Simulation summary

formula	symmetry	system	experiment	theory	remark	result
gaseous TaHCl4⁺	-	doublet, cation of: tetrachlorohydridotantalum	-	ωB97X-D3(BJ)	-	maximum Cl–Ta–H valence angle 180 deg
gaseous POF2	-	name: difluorooxophosphorus	-	r²SCAN-D4//ωB97X-D3(BJ)	not checked against measurements	vertical IP 11.43 eV; adiabatic ionisation potential (AIP) 10.15 eV; vertical electron affinity 2.13 eV; adiabatic EA 3.00 eV; negative-ion vertical detachment energy 3.60 eV
amorphous Ga-Zn oxide (Ga:Zn = 5:1)	-	O atom (neighbours Ga at 1.85 Å (which has 5 O), Ga at 1.86 Å (5 O), Zn at 1.99 Å (4 O); 2.82 Å from the defect) at an O vacancy (charge +1; the missing O was bonded to 2 Ga and 2 Zn; nearest metals Ga at 1.8 Å, Zn at 2.0 Å, Zn at 2.2 Å, Ga at 2.3 Å and Ga at 3.2 Å)	-	DFT-r2SCAN	not checked against measurements; a learned potential made the glass; this form is never the stable one in HSE06	¹⁷O a_iso -93.0 MHz; smallest-magnitude ¹⁷O A-tensor principal component -78.0 MHz; ¹⁷O hyperfine principal value (intermediate in magnitude) -79.0 MHz; ¹⁷O hyperfine principal value (largest in magnitude) -121 MHz
aqueous-phase scission of the tin–oxygen bond in Sn(OH)3-OSn(OH)3 (a molecular model for SnO2) by the OH⁻ ion	-	extra explicit H2O: 4, etchant: 1 mol/L, reaction type: hydrolysis	-	ωB97M-V/SMD//B3LYP-D4	this method missed its lab check; the change with temperature is unreliable; the metal has fewer neighbors than in many solids, so may react far more easily than its film; the metal may hold too few waters; ωB97M-V's barriers on metals are below measured ones; forms with a further bridge, which can be much lower, were left out	free energy of activation ΔG_act (80 °C, max. rise from reactants or any prior minimum) 45.2 kJ/mol; decadic logarithm of the Eyring–Polanyi rate per bond in s⁻¹ at 80 °C with etchant at 1 mol dm⁻³ 6.2
CH3OH* on Al-terminated Al3Ta(110)	-	-	-	r²SCAN+rVV10//rev-vdW-DF2	the same calculation in rev-vdW-DF2 missed its lab check	binding energy to the surface (negative if bound) -0.83 eV; formation energy E_f with respect to gaseous CH4, H2O and H2 0.45 eV
prereaction complex for the ligand exchange TaCl5(g) + SiH3N(CH3)2(g) → Ta(N(CH3)2)Cl4(g) + SiH3Cl(g)	-	singlet state	-	r²SCAN-D4//ωB97X-D3(BJ)	not checked against measurements	enthalpy relative to the separated reactants at 298 K -72.7 kJ/mol
amorphous In-Ga-Zn oxide (In:Ga:Zn = 1:3:2)	-	Ga atom (neighbours O at 1.81, 1.84, 1.87 and 1.91 Å; nearest metal Ga at 2.77 Å; 3.61 Å from the defect) at an O vacancy (charge +1; the missing O was bonded to 3 Ga; nearest metals Ga at 1.9 Å, Ga at 1.9 Å, Ga at 2.1 Å, Ga at 3.5 Å and Ga at 3.6 Å)	-	LAK on r²SCAN geometries	not checked against measurements; a learned potential made the glass; the isotropic part lacks core polarization; this form is never the stable one in HSE06	isotropic component of the ⁶⁹Ga hyperfine coupling tensor 103 MHz; ⁶⁹Ga hyperfine tensor eigenvalue closest to zero 98.0 MHz; principal ⁶⁹Ga HFCC (middle in magnitude) 99.0 MHz; principal value of A(⁶⁹Ga) with the largest magnitude 113 MHz
the aqueous oxidation of the Si-Si bond of SiH(OH)2-SiH3 (a cluster model of silicon) by HO2⁻	-	3 further explicit waters, etchant at 1 mol/L, multistep oxidation	-	r²SCAN-D4/SMD//B3LYP-D4	this method missed its lab check	free energy of activation ΔG_act (25 °C, max. rise from reactants or any prior minimum) 29.1 kJ/mol; decadic logarithm of the Eyring–Polanyi rate per bond in s⁻¹ at 25 °C with etchant at 1 mol dm⁻³ 7.7
GaAs	F-43m	ordered alloy with S on 1 of 8 As sites, neutral Ga8As7S cell of symmetry F-43m, in tension along [111], other stresses relaxed	-	DFT-r2SCAN	-	lateral strain in the [1-10] direction at 1% elongation -0.2 %; lateral strain in the [1-10] direction at 2.5% elongation -0.6 %; lateral strain in the [1-10] direction at 5% elongation -1.1 %; lateral strain in the [1-10] direction at 7.5% elongation -1.5 %; lateral strain in the [1-10] direction at 10% elongation -1.8 %; lateral strain in the [1-10] direction at 11.2% elongation -1.9 %
loss of CO from W(C6H6)(CO)2 to give W(C6H6)(CO) in the gas phase	-	-	-	B2GP-PLYP-D3(BJ)//ωB97X-D3(BJ)	not checked against measurements	bond strength (BDE, 0 K) 2.56 eV
reaction Ir(acac)(CO)2* → Ir(acac)(CO)* + CO* on Si-terminated IrSi(011) (axes b < a < c) precovered with 6.4 Cl per nm²	-	1.57 nm² cell, acac: acetylacetonate	-	rev-vdW-DF2	the surface itself rearranges; the layer rearranges into a higher form than its reference, and a lower one may exist	breaking Ir-C bond distance at the TS 2.95 Å; transition-state imaginary-mode wavenumber with immobile slab atoms, sign dropped 42 cm^-1; transition-state net Bader charge of the adsorbate -1.13 e; ZPE(TS) − ZPE(reactant state) -0.01 eV
vapor-phase elimination of atomic H from BH(CO) to give B(CO)	-	-	-	r²SCAN-D4//ωB97X-D3(BJ)	not checked against measurements	bond strength (BDE, 0 K) 4.21 eV
CoAl	Pm-3m	free-standing 1.87 nm thick (111) film, 23 atomic layers, both faces Al-terminated	-	DFT-PBEsol	-	DOS at EF 0.378 states/(eV atom)
alpha-gallium nitride	-	Os substituting for Ga, net magnetization 1 μB (q = +2), 0 μB (q = +1)	-	DFT-r2SCAN	this method missed its lab check	(2+/+) level relative to the valence band maximum 0.64 eV; (2+/+) level's depth below the conduction band minimum 1.73 eV
wurtzite-phase Al0.67Sc0.33N(0001) layer between two platinum (111) contacts held at the same potential	-	8 cation planes thick, ordered alloy with zigzag chains of the rarer cation, fcc Pt strained to fit the film, abrupt single-domain model, with Si in place of all the outermost cations at its top interface	-	PBEsol on r²SCAN+rVV10 geometries	not checked against measurements; an electrode reconstructed; such voltages were far off in lab checks, mostly with the wrong sign	built-in voltage Vbi (top minus bottom electron barrier, D = 0) 0.17 V
O-vacancy defect in an a-Ga-Zn-O film composition of Ga:Zn = 1:1 (atomic)	-	Fermi level at the conduction band edge, relative to ½O2	-	DFT-HSE06	a learned potential made the glass; not checked against measurements	formation energy spread (1σ) over sites at charge +2 0.90 eV; formation energy spread (1σ) over sites at charge 0 0.35 eV
dissociative electron capture by gaseous RuH(PF3) to form the RuH⁻ anion and neutral PF3	-	-	-	r²SCAN-D4//ωB97X-D3(BJ)	not checked against measurements	thermochemical threshold at 0 K 1.55 eV
SiClI3* on Si-terminated NbSi2(10-12)	-	-	-	optB88-vdW//rev-vdW-DF2	the same calculation in rev-vdW-DF2 missed its lab check	binding energy to the surface (negative if bound) -0.90 eV; reaction energy of formation from gaseous HCl, SiH4, HI and H2 -3.73 eV
amorphous HfO2 with 6.7×10¹⁴ OH/cm²	-	reaction O-H* + Hf(OtBu)4 → O-Hf(OtBu)3* + tBuOH (Hf(OtBu)4 = tetrakis(tert-butoxo)hafnium) at a full inhibitor layer of acetic acid (bound by AcOH + OH* → C2H3O2* + H2O; 6.7 per nm²), less one molecule per cell,, 1.19 nm² supercell	-	HSE06-D3(BJ)//r²SCAN+rVV10	not checked against measurements; a higher saddle may lie on the way; a surface atom is drawn up, over an unknown barrier; an unconfirmed saddle; one patch of a glass that a learned potential made	ETS − E(separated reactants) 0.29 eV; shift of the transition-state energy by the inhibitor, inhibited less uninhibited surface, each at its best site 2.42 eV
one Ti atom on free-standing pristine monolayer 1T-TiS2	-	where it lands, in a periodic sheet of 48 atoms	-	r²SCAN+rVV10	-	work function on the adatom side of the sheet 5.00 eV
diamond-cubic Ge	Fd-3m	Pt on Ge's site	Ge (Fd-3m): defect level above the valence band 0.04 eV (for Pt, acceptor), defect level below the conduction band 0.23 eV (for Pt, acceptor)	DD-RSH-CAM	an unsure finite-size correction; spin-orbit coupling matters here, and is left out; less sure for a partly filled d or f shell; this method missed its lab check	(0/-) level relative to the valence band maximum 0.48 eV; (0/-) level's depth below the conduction band minimum 0.23 eV
gaseous MgMe(NH2)	-	name: amido(methyl)magnesium	-	binary-encounter-Bethe (BEB) theory on Hartree-Fock orbitals with an ωB97M-V threshold	not checked against measurements	total EI cross section (10 eV) 0.237 Å²; total EI cross section (12 eV) 0.904 Å²; total EI cross section (15 eV) 2.03 Å²; total EI cross section (20 eV) 4.17 Å²; total EI cross section (30 eV) 6.80 Å²; total EI cross section (50 eV) 8.71 Å²
O-transfer step from adsorbed CCO to the Rh(211) surface, CCO* → C2* + O*	-	-	-	r²SCAN+rVV10//rev-vdW-DF2	the same calculation in rev-vdW-DF2 missed its lab check; the slab's lower magnetic state isn't used	intrinsic activation energy of the surface step, from the adsorbed reactant 1.85 eV
amorphous SiO2 with 4.1 OH per nm²	-	MoO2Cl2 adsorbed on a full inhibitor layer of HCOOH (bound by HCOOH + OH* → CHO2* + H2O; 4.1 per nm²), 1.45 nm² cell	-	ωB97M-V//r²SCAN+rVV10	not checked against measurements; one patch of a glass that a learned potential made; the slab has a lower form	adsorption energy for molecular (undissociated) adsorption, negative if favorable -1.00 eV
an isolated pair of neutral S and As atoms	-	lowest electronic state found, classical scattering by the repulsive part of the potential, by centre-of-mass energy	-	scalar-relativistic r²SCAN	not checked against measurements	cross section for momentum transfer at an energy of 100 eV 3.53 Å²; cross section for momentum transfer at an energy of 300 eV 2.04 Å²; cross section for momentum transfer at an energy of 1000 eV 1.03 Å²; cross section for momentum transfer at an energy of 3000 eV 0.487 Å²
tetragonal WSi2 (tungsten disilicide)	No. 139	N atoms dispersed at random in the lattice interstices, 5.8 defects per 100 lattice sites	-	DFT-PBEsol	-	minimum N–N nearest-neighbor distance 2.42 Å; d_min(N–W) 1.96 Å; d_min(N–Si) 1.72 Å; minimum W–W nearest-neighbor distance 2.94 Å; d_min(W–Si) 2.36 Å; minimum Si–Si nearest-neighbor distance 2.38 Å
substrate-free film of 16 cation planes cut parallel to (210) from a halite-type MgO crystal (Fm-3m)	-	(2×1) surface cell of 39 Å², 2 H2O adsorbed per side	-	one-shot HSE06 on r²SCAN+rVV10 orbitals and geometries	not checked against measurements; sensitive to the arrangement of H	IP − IP_bare (each from the bulk valence band edge and averaged over both faces) -0.52 eV
the gas-phase dissociative ionization e⁻ + NiI(NH2) → Ni(NH2) + I⁺ + 2 e⁻	-	-	-	ωB97M-V//ωB97X-D3(BJ)	not checked against measurements; includes a large, rough spin-orbit shift	thermochemical threshold at 0 K 13.23 eV
Y/Ta co-substituted rutile TiO2 (1 Y and 1 Ta per 8 f.u., each replacing one Ti)	-	energetically preferred among the configurations studied, no residual stress, space group No. 8 (Cm), a ≤ b (ideal rutile host axes), monodomain at 0 K with strain held fixed	-	DFT-PBEsol	the same calculation in r2SCAN+rVV10 missed its lab check; a very soft mode makes the permittivity uncertain along one axis; the cell is polar, so this may be a frozen ferroelectric's response; undoped rutile TiO2 comes out much too soft	mean static dielectric constant ε0 191; static dielectric constant ε0 in the a direction 236; static permittivity εb 236; static dielectric tensor component εcc 102
reaction Ir(Me-amd)(CO)2* + H* → Ir(CO)2* + HMe-amd* on Al/Ir-terminated IrAl(110)	-	HMe-amd: N,N'-dimethylacetamidine, Me-amd: N,N'-dimethylacetamidinate	-	harmonic transition-state theory on r²SCAN+rVV10//rev-vdW-DF2	the same calculation in rev-vdW-DF2 missed its lab check on barriers; the saddle is only one stage's, and another may be higher; DFT didn't follow the whole path	log10 k_fwd (s⁻¹ per site, unit coverages) at 200 °C 1.6; log10 k_fwd (s⁻¹ per site, unit coverages) at 300 °C 3.5; log10 k_fwd (s⁻¹ per site, unit coverages) at 400 °C 4.9; base-10 logarithm of the per-site reverse rate constant in s⁻¹ at 300 °C and unit coverages 6.7
atomic N adsorbed on Ir(111), with a quarter layer of O in fcc hollows (2×2)	-	θ = 0.98 nm⁻²	-	vdW-DF2	not checked against measurements	ΔE_ads (negative means binding) -4.42 eV; adsorption energy E_ads, with ½ E(N2) as the adsorbate reference 0.70 eV
Ge(GeH3)2(OH)-H dissolved in H2O	-	unreacted, with the bond to be attacked shown as a dash	-	ωB97M-V/SMD//B3LYP-D4	-	Ge–H(leaving group) Wiberg bond index 0.95; q_IAO(central Ge) 0.59 e; partial charge on the leaving hydrogen from intrinsic atomic orbital analysis -0.09 e; E_HOMO -9.004 eV; LUMO eigenvalue (state may have diffuse character) 1.026 eV